Simulation summary

r2SCAN+rVV10 predicts that NaIn$_4$Br$_5$ (Cmcm) has an average volume per atom of 30.9 Å^3/atom.
r2SCAN+U predicts that orthorhombic Co3NaO6 (Cmcm, no. 63) has an average volume per atom of 11.4 Å^3/atom.